Computed values

| Formula | Space group | System | Functional | Remark | Result |
|---|---|---|---|---|---|
| AlAs | F-43m | Mg on Al's site at the antiphase boundary on (110), after sliding sideways from the ideal structure, charge -1 | DFT (r2SCAN) | - | distance from Mg to its nearest atom (on the site nearest the fault plane) 2.549 Å; distance from Mg to its nearest atom (far from the fault) 2.55 Å |
| extra Mg atom in amorphous SiOₓ with x = 1.5 | - | charge 0, mean over cells' lowest sites | DFT (r2SCAN) | this method missed its lab check; the glass is a bond-switching model | distance from Mg to its nearest atom 1.90 Å |
| an extra Mg atom in amorphous Si2N2O | - | charge +2, mean over cells' lowest sites | DFT (r2SCAN) | this method missed its lab check; a learned potential made the glass; the guest binds to a flaw of the glass in some cells | distance from Mg to its nearest atom 1.95 Å |
| a-SiO2 of ordinary density, built by bond switching, containing one interstitial Mg atom | - | charge 0, mean over cells' lowest sites | DFT (r2SCAN) | this method missed its lab check; the glass is a bond-switching model | distance from Mg to its nearest atom 1.82 Å |
| Cu | Fm-3m | Mg on Cu's site at the 1/2⟨110⟩ edge dislocation, Burgers vector 1/2⟨110⟩, line along ⟨112⟩, glide plane (111), one defect per 8.7 Å of line | DFT-PBEsol | - | distance from Mg to its nearest atom (in the bulk) 2.57 Å; Löwdin charge of Mg (in the bulk) 0.94 e |
| Al | Fm-3m | Mg on Al's site at the 1/2⟨110⟩ edge dislocation, Burgers vector 1/2⟨110⟩, line along ⟨112⟩, glide plane (111), one defect per 9.8 Å of line | DFT-PBEsol | - | distance from Mg to its nearest atom (in the bulk) 2.87 Å; Löwdin charge of Mg (in the bulk) 1.48 e |
| an extra Mg atom in hydrogenated amorphous silicon, with 10% H | - | charge +1, mean over cells' lowest sites | DFT (r2SCAN) | this method missed its lab check; a learned potential made the glass; charge or spin leaves the guest in some cells | distance from Mg to its nearest atom 2.45 Å |
| AlN | P63mc | Mg on Al's site at the threading edge (a-type) dislocation, Burgers vector 1/3⟨11-20⟩, line along [0001], glide plane (1-100), core structure: 4 ring, one defect per 10.0 Å of line | DFT (r2SCAN) | - | distance from Mg to its nearest atom (at the core, charge -1) 2.19 Å; Löwdin charge of Mg (at the core, charge -1) 1.65 e; distance of its best site from the core's centre (charge -1) 0.3 Å; excess Voronoi volume of its best site in the clean core (charge -1) 8.5 % |
| interstitial Mg in fluorinated silica glass (SiOF) containing 7% F | - | charge +1, mean over cells' lowest sites | DFT (r2SCAN) | this method missed its lab check; the glass is a bond-switching model | distance from Mg to its nearest atom 2.11 Å |
| Mg_i in a-SiCN:H ([H] = 39 at.%) | - | charge +1, mean over cells' lowest sites | DFT (r2SCAN) | this method missed its lab check; the glass is a bond-switching model; charge or spin leaves the guest in some cells | distance from Mg to its nearest atom 2.06 Å |
| Mg_i in a-SiBCN:H (8% H) | - | charge +2, mean over cells' lowest sites | DFT (r2SCAN) | this method missed its lab check; the glass is a bond-switching model; the guest binds to a flaw of the glass in some cells | distance from Mg to its nearest atom 2.07 Å |
| an extra Mg atom in hydrogenated amorphous silicon nitride (SiN:H) with 20% H | - | charge +2, mean over cells' lowest sites | DFT (r2SCAN) | this method missed its lab check; the glass is a bond-switching model; the guest binds to a flaw of the glass in some cells | distance from Mg to its nearest atom 2.06 Å |
| W | Im-3m | Mg on W's site at the 1/2⟨111⟩ screw dislocation, Burgers vector 1/2⟨111⟩, line along ⟨111⟩, one defect per 8.2 Å of line | DFT-PBEsol | - | distance from Mg to its nearest atom (in the bulk) 2.77 Å; Löwdin charge of Mg (in the bulk) 1.20 e |
| Rh | Fm-3m | Mg on Rh's site at the 1/2⟨110⟩ 60° dislocation, Burgers vector 1/2⟨110⟩, line along ⟨110⟩, glide plane (111), one defect per 8.0 Å of line | DFT-PBEsol | - | distance from Mg to its nearest atom (in the bulk) 2.68 Å; Löwdin charge of Mg (in the bulk) 1.16 e |
| interstitial Mg in OH-containing a-SiO2 at one OH group per six Si | - | charge +1, mean over cells' lowest sites | DFT (r2SCAN) | this method missed its lab check; the glass is a bond-switching model | distance from Mg to its nearest atom 2.10 Å |
| Co | P63/mmc | Mg on Co's site at the prismatic ⟨a⟩ edge dislocation, Burgers vector 1/3⟨11-20⟩, line along [0001], glide plane (1-100), one defect per 8.2 Å of line | RPBE | - | distance from Mg to its nearest atom (at the core) 2.55 Å; Löwdin charge of Mg (at the core) 1.00 e; Hirshfeld moment of Mg (at the core) 0.09 μB; distance of its best site from the core's centre 1.4 Å; excess Voronoi volume of its best site in the clean core 18.3 % |
| Mo | Im-3m | Mg on Mo's site at the 1/2⟨111⟩ screw dislocation, Burgers vector 1/2⟨111⟩, line along ⟨111⟩, one defect per 8.1 Å of line | DFT-PBEsol | - | distance from Mg to its nearest atom (at the core) 2.68 Å; Löwdin charge of Mg (at the core) 1.14 e; distance of its best site from the core's centre 1.6 Å; excess Voronoi volume of its best site in the clean core 3.3 % |
| an extra Mg atom in amorphous MgAl2O4 | - | charge 0, mean over cells' lowest sites | DFT (r2SCAN) | this method missed its lab check; a learned potential made the glass; charge or spin leaves the guest in some cells | distance from Mg to its nearest atom 1.96 Å |
| GaAs | F-43m | Mg on Ga's site at the Ga core of the 30° Shockley partial, Burgers vector 1/6⟨112⟩, line along ⟨110⟩, glide plane (111), core structure: glide set, with its core atoms paired along the line, one defect per 16.0 Å of line | DFT (r2SCAN) | - | distance from Mg to its nearest atom (in the bulk, charge -1) 2.54 Å; Löwdin charge of Mg (in the bulk, charge -1) 1.43 e |
| GaN | P63mc | interstitial Mg at the threading edge (a-type) dislocation, Burgers vector 1/3⟨11-20⟩, line along [0001], glide plane (1-100), core structure: 5/7 ring, one defect per 10.4 Å of line | DFT (r2SCAN) | - | distance from Mg to its nearest atom (at the core, charge 0) 2.08 Å; Löwdin charge of Mg (at the core, charge 0) 1.61 e; distance of its best site from the core's centre (charge 0) 3.7 Å; excess Voronoi volume of its best site in the clean core (charge 0) 13.0 % |